Computed values

Compound; Symmetry; Functional; Magnetization M [μB/atom]
rhombohedral BiSe3Y; R3m; r2SCAN+rVV10; 0.0
monoclinic As2Fe2H2Li2O8Zn; C2/m; r2SCAN+U; 0.0
rhombohedral CaI6K4; R-3c; r²SCAN; 0.0
rhombohedral Ca2Li2MgSn2Te6; R3m; r²SCAN; 0.0